We ran r2SCAN ΔSCF on r2SCAN+rVV10 geometries on a C atom (in C5H2F6O2; bonded to O and 2 C, and to C of the surface) of reacted hexafluoroacetylacetone (enol) (turned into C6H5F6O2 (with CH3 from the slab, on Si)) on α-cristobalite SiO2(101) surface with 2.4 OSi(CH3)3 and 2.4 OH groups per nm² (at a coverage of 0.61/nm²) (remark: its lab check passed, but had no case like this; one of several forms of this termination; other products may be lower) and found that its core-level C 1s binding energy (from the vacuum level of the adsorbate-free surface, calibrated to one measured line) is 292.40 eV.

When a C atom (bonded to 2 N, and to Hf of the surface) of intact adsorbed 1,3-dimethylimidazol-2-ylidene on a-HfO2 functionalized with OH at 6.7 groups/nm² (at a coverage of 0.84/nm²) is calculated with r2SCAN ΔSCF on r2SCAN+rVV10 geometries (remark: its lab check passed, but had no case like this; one small patch, and a learned potential made the glass), the core-level C 1s binding energy (from the vacuum level of the adsorbate-free surface, calibrated to one measured line) is 290.24 eV.

We ran PBEsol ΔSCF on r2SCAN+rVV10 geometries on a C atom (bonded to 2 H, C and Al; one of 3 alike) of intact adsorbed AlEt3 on Ru(0001), with a quarter layer of O in hcp hollows (2×2) (coverage 0.99 per nm²) (remark: its lab check passed, but had no case like this) and found that its core-level C 1s binding energy (from the Fermi level, calibrated to one measured line) is 282.94 eV.

We ran PBEsol ΔSCF on r2SCAN+rVV10 geometries on a C atom (bonded to 2 H, O and C; one of 4 alike) of intact adsorbed Hf(OEt)4 on hydroxylated (0001) surface of α-Al2O3 with a bridging OH density of 15.3 nm⁻² (at a coverage of 0.73/nm²) (remark: its lab check passed, but had no case like this) and found that its core-level C 1s binding energy (from the vacuum level of the adsorbate-free surface, calibrated to one measured line) is 290.92 eV.

We ran PBEsol ΔSCF on r2SCAN+rVV10 geometries on a C atom (bonded to 2 C and N, and to Mo of the surface) of intact adsorbed aniline on Mo(110) (clean surface) (at a coverage of 0.89/nm²) (remark: its lab check passed, but had no case like this) and found that its core-level C 1s binding energy (from the Fermi level, calibrated to one measured line) is 285.93 eV.